Calculated properties

cubic RhFeMnGe (F-43m, no. 216), -2.4% biaxial strain in (111), no Poisson relaxation by r2SCAN meta-GGA → total magnetic moment per atom 1.03 μB/atom
FeNbGe2 (Pmmn), spins 90° spiral by WC → total magnetic moment per atom 0.00 μB/atom